formula, case, method, remark, length of the shortest silicon–silicon bond [Å], upper end of the Si–Si bond-length range [Å], surface–adsorbate Si–N bond length [Å]
pristine p(2×2)-reconstructed Si(100) with buckled dimers, "surface Si atom (bonded to 3 Si, and to N of the adsorbate; 0.3 Å below the adsorbate-free surface's top heavy atom) beside intact adsorbed SiH2(NHtBu)2, coverage 0.42 per nm²", r²SCAN+rVV10, "at best metastable, as a reacted form is lower", 2.39, 2.42, 1.96